Calculated properties

Sr₃GaO [Pm3̄m] by HSE12 → density of states N(E) averaged over approximately EF ± 0.4 eV 0.554 states/eV per atom, C11 36.71 GPa, C12 45.87 GPa, C44 35.94 GPa